DFT results

DFT (r2SCAN) gives Be2AlO2N [R3m] a B0 of 235 GPa.

hybrid DFT (HSE06) gives NaMn3AlO8 [P2_1] a Young's modulus calculated with HSE06 of 175 GPa, a modulus of rigidity from HSE06 of 68 GPa, a bulk modulus K at the HSE06 level of 142 GPa and a specific stiffness (E/ρ) of 40.7 GPa cm³/g.

DFT (r2SCAN) predicts that Mg2Zn2SiN4 [I-42m] has a ΔEf of -0.60 eV per atom.

DFT (r2SCAN) predicts that MgSiO3 [P-1] has a ΔEf of -2.94 eV per atom. When MgSiO3 (enstatite, Pbca) is measured, the formation enthalpy is -1548.9 kJ/mol (298 K).